Calculated properties

DFT-HSE06 gives a neutral native arsenic interstitial (As_i) in hexagonal Ti3C2As (P63/mmc) (48-site supercell) an electronic density of states near the Fermi level (within about 0.4 eV) of 0.286 states/eV per atom.